DFT results

## beta-Si3N4, Si on the N site adjacent to a H interstitial, charge -1, spin 1/2, on the N site with 3 Si at a mean 1.74 Å, about C1 symmetry, nucleus: N with 3 Si at 1.72 to 1.77 Å, 3.63 Å from the atom with the most spin
hybrid DFT (HSE06) results
remark: this charge is never the stable one
principal ¹⁴N hyperfine value (smallest in size): 11.3 MHz
principal ¹⁴N hyperfine value (middle in size): 11.3 MHz
principal ¹⁴N hyperfine value (largest in size): 15.4 MHz
core-polarization part of the isotropic ¹⁴N hyperfine coupling: -1.03 MHz